Computed values

[PBEsol] Au, (111) film, about 12 Å thick: lattice constant a = 2.902 Å, mean distance to the nearest neighbour = 2.889 Å, height between the outermost atoms = 9.433 Å
[r2SCAN] KPt2S3 (space group R-3m): lattice constant a = 7.089 Å, lattice constant c = 19.19 Å; vs measured: a = 7.01, c = 19.14 Å (rhombohedral R-3m, hexagonal axes, single crystal, X-ray diffraction)
[PBE] Ga4In2PSb5 (space group Pm), mercury dopant on an indium site (next to 4 Sb), 1 in 4: lattice constant a = 7.626 Å, lattice constant b = 4.367 Å, lattice constant c = 10.91 Å, mean distance from the doped site to its 4 nearest neighbours = 2.776 Å, change in volume per atom = -0.616 %
[PBE] molybdenum mononitride (MoN) (space group P6_3/mmc), oxygen dopant on a nitrogen site, 25% O: lattice constant a = 2.844 Å, lattice constant c = 11.74 Å, mean distance from the doped site to its 6 nearest neighbours = 2.305 Å, change in volume per atom = 1.733 %